Calculated properties

bare Si(001) slab with the (2×1) reconstruction, band of the wag of GeH2 bonded to Ge (one mode per cell) at the reacting site after the step Ge2H6(g) → Ge2H5* + H* (at neighbouring atoms of two dimers in one row (bare Si and bare Si)), simulation cell of 2.4 nm² by r²SCAN+rVV10 (remark: the product may have lower forms) => harmonic wavenumber 506 cm^-1, harmonic band position after H → D exchange 359 cm^-1
a-SiO2 (4.1 OH/nm²), band of the symmetric Si-Cl stretch of Cl bonded to Si (one mode per cell) at the reacting site after the step O-H* + Si2Cl6 → O-Si(SiCl3)Cl2* + HCl (SiCl3 = trichlorosilyl), simulation cell of 1.5 nm² by r²SCAN+rVV10 (remark: such values missed their lab check in r2SCAN+rVV10; one small patch, and a learned potential made the glass; the product may have lower forms; less sure, as it couples to atoms that were held) => harmonic wavenumber 478 cm^-1, harmonic band position after H → D exchange 477 cm^-1